Calculated properties

At the r2SCAN+rVV10 level, tetrakis(dimethylamido)hafnium adsorbed on a full inhibitor layer of aniline (bound by aniline + OH* → C6H6N* + H2O; 4.6 per nm²), less one molecule per cell, on hydroxylated monoclinic HfO₂(-111) surface with 2.3 terminal and 2.3 bridging OH groups per nm² (supercell area of 1.31 nm²) (remark: not checked against measurements) shows a molecular adsorption energy (negative if bound) of -0.75 eV.
According to rev-vdW-DF2//r2SCAN+rVV10, bis(ethylcyclopentadienyl)ruthenium adsorbed on a full inhibitor layer of phenol (bound by phenol → C6H5O* + H*; 1.7 per nm²), less one molecule per cell, on amorphous Si₃N₄ film surface with NH₂ and NH site densities of 4.3 and 4.3 nm⁻², respectively (supercell area of 1.16 nm²) (remark: not checked against measurements; one patch of a glass that a learned potential made; the slab has a lower form) has a molecular adsorption energy (negative if bound) of -1.11 eV.